crystal; symmetry; system; theory; remark; formation energy E_f [eV]
W2TaTi; F-43m; neutral interstitial O, 32-atom cell, μi = μi(pure element); PBEsol; -; -2.9
Y2Pt4GeSi3; P-4m2; neutral Y-on-Pt antisite (site 1 of 3), 30-atom cell, from the pure elements; PBEsol; -; 1.8
Sc3Ga; Pm-3m; neutral C interstitial, 32-atom cell, Sc-rich; GAM; doubtful: it includes the strain energy of another functional's geometry; -0.5
Co2La4Mg3; P2/m; neutral missing La atom (15-fold site), 36-atom cell, μi = μi(pure element); HSE06; doubtful: it includes the strain energy of another functional's geometry; 2.4